YPt2Ge2 in P4/nmm, under 9 GPa pressure by r2SCAN => density of states within about 0.2 eV of the Fermi energy 0.502 states/eV per atom
Rb2AgCoCl6 in P-3m1 by LDA => ΔH_f -1.4 eV/atom
Ni4Sn3Sb in Cm by LDA => density of states within about 0.4 eV of the Fermi energy 0.489 states/eV per atom
CSe2 in Pbcn by HSE06+BSE => electron–hole binding energy of the lowest direct excitonic state 1.965 eV
IrCoNi2Al4 in Cm by PBEsol => density of states within about 0.4 eV of the Fermi energy 0.487 states/eV per atom, spin polarization P close to the Fermi level -2.46 %, highest spin moment of any atom 0.304 Bohr magnetons, energy relative to the Pmm2 ordering 3.666 meV atom⁻¹
MgCo6GaC2 in Fm-3m, -3% uniaxial strain along [111] by PBEsol => magnetic moment per atom 0.1 μB per atom
Rb4TiVF10 in C2/m by r2SCAN => highest spin moment of any atom 2.178 Bohr magnetons
Cu3In2 in Cmce by PET-OMAD-S (machine-learned potential) (remark: without LO-TO splitting) => top zone-centre optical mode 287 cm⁻¹
Ag3CuBr8 in R-3m, under 4 GPa pressure by r2SCAN => 589 nm reflectivity 31.99 %, n at 589 nm 1.195, extinction coefficient at 589 nm 1.487, n at 193 nm 2.242, extinction coefficient at 193 nm 0.645
C5H5N3O in P-1 by r2SCAN+rVV10 => average electron effective mass 2.11 mₑ
Ba3In2As2P2 in Cm, -0.75% isotropic strain within the (001) plane by SOGGA => E(ε) − E(0) 0.908 meV atom⁻¹, mean in-plane stress σ_∥ (positive = tensile) -0.610 GPa
gamma-Si3N4 in Fd-3m, +1.5% isotropic strain within the (111) plane by HSE06 => E_onset (α = 10 μm⁻¹) 7.116 eV, 589 nm reflectivity 13.32 %, n at 589 nm 2.149, extinction coefficient at 589 nm 0.000, n at 193 nm 2.546, extinction coefficient at 193 nm 0.046; vs experiment: unstrained Si3N4 (phase not stated): refractive index 2.1 (single crystal, 298 K, bulk crystalline)